Simulation summary

## B2 CoZr (space group No. 221), transition: Curie
r2SCAN meta-GGA results
magnetic energy difference E_disordered − E_ordered: 95 meV per spin
fraction of the local moment magnitude retained in the spin-disordered state: 100 %
pressure change ΔP induced by magnetic disorder: -0.6 GPa